Fe2Co2NiPt (space group P4mm, tetragonal) ((1,1) superlattice) was studied in DFT-PBEsol, where its average DOS within approximately ±0.4 eV of the Fermi level equals 1.182 states/eV per atom, its spin polarization around the Fermi energy equals -51.94 % and its largest local spin magnetic moment μ_spin equals 2.610 Bohr magnetons. Li2Mg2BiAs (space group P2_1/m, monoclinic) ((2,2) superlattice) was studied in DFT (LDA), where its average DOS within approximately ±0.4 eV of the Fermi level equals 0.134 states/eV per atom. TiCoSi (space group Pnma, orthorhombic) was studied in DFT-r2SCAN, where its average DOS within approximately ±0.4 eV of the Fermi level equals 0.714 states/eV per atom. NbMo3 (space group R-3m, rhombohedral) was studied in PW91, where its average DOS within approximately ±0.4 eV of the Fermi level equals 0.555 states/eV per atom. Within DFT (LDA), HfCo2 (space group Fd-3m, cubic) is found to have an average DOS within approximately ±0.4 eV of the Fermi level of 1.219 states/eV per atom. ZrN (space group P63/mmc) was studied in DFT (LDA), where its average DOS within approximately ±0.4 eV of the Fermi level equals 0.274 states/eV per atom. Within r2SCAN+rVV10, TaNbC2 (space group P321) is found to have an average DOS within approximately ±0.4 eV of the Fermi level of 0.506 states/eV per atom. PtNiGeSi (space group Pm, monoclinic) was studied in DFT-PBEsol, where its average DOS within approximately ±0.4 eV of the Fermi level equals 0.278 states/eV per atom. InBAl2Sb2AsP (space group Pm) (2 + 2 superlattice) was studied in PW91, where its average DOS within approximately ±0.4 eV of the Fermi level equals 0.076 states/eV per atom. MnCoPtNi (space group P4/mmm, tetragonal) was studied in DFT-PBE, where its average DOS within approximately ±0.4 eV of the Fermi level equals 1.132 states/eV per atom, its spin polarization around the Fermi energy equals -5.22 % and its largest local spin magnetic moment μ_spin equals 3.030 Bohr magnetons. Within RPBE, Mg3In3Si2 (space group Pm, monoclinic) is found to have an average DOS within approximately ±0.4 eV of the Fermi level of 0.373 states/eV per atom. Within DFT-r2SCAN, Ag2InSn (space group P2/m) (1 + 1 superlattice) is found to have an average DOS within approximately ±0.4 eV of the Fermi level of 0.327 states/eV per atom. ZrMoN2 (space group P-6m2, hexagonal) was studied in WC, where its average DOS within approximately ±0.4 eV of the Fermi level equals 0.437 states/eV per atom. Within DFT-r2SCAN, Ti2MoWSe8 (space group P-6m2, hexagonal) ((1,1) superlattice) is found to have an average DOS within approximately ±0.4 eV of the Fermi level of 0.284 states/eV per atom. Within PBE+D3(BJ), HfZrS2Te2 (space group Pm, monoclinic) is found to have an average DOS within approximately ±0.4 eV of the Fermi level of 0.227 states/eV per atom. ZrHfTiPdSi4 (space group Pm, monoclinic) ((1,1) superlattice) was studied in DFT-PBEsol, where its average DOS within approximately ±0.4 eV of the Fermi level equals 0.525 states/eV per atom. LiMg (space group P-6m2) (1 + 1 superlattice) was studied in DFT (LDA), where its average DOS within approximately ±0.4 eV of the Fermi level equals 0.458 states/eV per atom. Within rVV10, LiInAu2B4C4 (space group P-3m1) (1 + 1 superlattice) is found to have an average DOS within approximately ±0.4 eV of the Fermi level of 0.304 states/eV per atom. Within DFT-r2SCAN, Li4BaNaSi2 (space group Pmm2) (1 + 1 superlattice) (remark: doubtful) is found to have an average DOS within approximately ±0.4 eV of the Fermi level of 0.408 states/eV per atom. Within DFT-PBEsol, Mg6O4SeS (space group P-3m1, trigonal) ((2,2) superlattice) is found to have an average DOS within approximately ±0.4 eV of the Fermi level of 0.044 states/eV per atom. A15 Nb3Ga (space group Pm-3n, cubic) was studied in DFT-PBE, where its average DOS within approximately ±0.4 eV of the Fermi level equals 1.306 states/eV per atom. Within DFT-PBE, FeNi2 (space group P-6m2, hexagonal) is found to have an average DOS within approximately ±0.4 eV of the Fermi level of 1.135 states/eV per atom, a spin polarization around the Fermi energy of -54.41 % and a largest local spin magnetic moment μ_spin of 2.501 Bohr magnetons. 1T-TiSeS ((1,1) superlattice) was studied in PBE+D3(BJ) (remark: doubtful), where its average DOS within approximately ±0.4 eV of the Fermi level equals 0.280 states/eV per atom. TaNbW2S4Se4 (space group Pm, monoclinic) ((1,1) superlattice) was studied in r2SCAN+D3(BJ), where its average DOS within approximately ±0.4 eV of the Fermi level equals 0.394 states/eV per atom.